- α-AlF<sub>3</sub>(01-12) at its fivefold-coordinated site, reaction Al* + 3 F* + SiH4(g) → Al vacancy + AlHF2(g) + SiH3F(g) at a top Al atom (originally bonded to 5 F), 1.92 nm² cell: ωB97M-V//r2SCAN+rVV10 (remark: r2SCAN+rVV10 missed its lab check on which materials etch) ΔE<sub>overall</sub> per atom removed 5.87 eV
- α-cristobalite SiO2(101) with 4.9 single silanols per nm², C atom (in C3H8ClOSi; bonded to 2 H, C and Si) of the adsorbed product of the step O-Si(nPr)Cl2* + H2O → O-Si(nPr)Cl(OH)* + HCl (earlier: Si(nPr)Cl3 binds at O-H and loses Cl as HCl), coverage 0.61 per nm²: r2SCAN on r2SCAN+rVV10 geometries (remark: the product may have lower forms) Bader atomic charge q(C) in the electronic ground state -0.76 e, atoms-in-molecules (AIM) charge on C with the core vacancy present and its charge counted -1.40 e, number of electrons gained by the adsorbate on core-hole formation from Bader analysis, which overestimates the charge transfer 0.08
- bare α-Al<sub>2</sub>O<sub>3</sub> (0001) substrate, N atom (bonded to H, N and C; donating an H bond to O) of intact adsorbed benzotriazole, coverage 0.73 per nm²: r2SCAN ΔSCF on r2SCAN+rVV10 geometries (remark: its lab check passed, but had no case like this) N 1s XPS binding energy referred to the vacuum level of the surface before adsorption and calibrated to a single measured peak 405.87 eV
- amorphous In-Ga-Zn oxide (In:Ga:Zn = 1:1:4), O atom (bonded to 1 In and 3 Zn; 3.04 Å from the defect) at an O vacancy holding one H (charge -1; as H on metal; the missing O was bonded to 4 Zn; nearest metals Zn at 1.1 Å, Zn at 1.6 Å, Zn at 2.2 Å, Zn at 3.2 Å and Zn at 3.3 Å): r2SCAN meta-GGA (remark: such values missed their lab check; a learned potential made the glass; metals trap two of the electrons, and in HSE06 such forms are almost never as stable as charge +1; includes a lasting rearrangement of the glass) nuclear quadrupole coupling constant C_Q of ¹⁷O 2.63 MHz, quadrupolar asymmetry 0.87